| Compound | Symmetry | System | Functional | Result |
|---|---|---|---|---|
| ZnNi₃V₂ | P4/mmm | - | DFT-r2SCAN | formation energy -0.21 eV per atom |
| KRb₂I₃Br₆ | C2/m | - | PET-OMAD-S (machine-learned potential) | volume 36.1 Å³ per atom |
| LaFe4Al8 | I4/mmm | -2.25% biaxial strain in the (001) plane, other dimensions held | DFT-PBEsol | mean distance to the nearest neighbour 2.556 Å; shortest distance from La to its first shell of neighbours 2.935 Å; longest distance from La to its first shell of neighbours 3.272 Å |
| C₁₄H₁₄N₄O₄ | P1̄ | - | r2SCAN+D3(BJ) | computed band gap 1.92 eV |